diffusion of the pair of substitutional P and a vacancy on Rh sites along the Σ5 (310)[001] symmetric tilt grain boundary in CsCl-type RhAl; RPBE (remark: not checked against measurements); segregation energy relative to the same defect in bulk RhAl (negative = favourable) -2.46 eV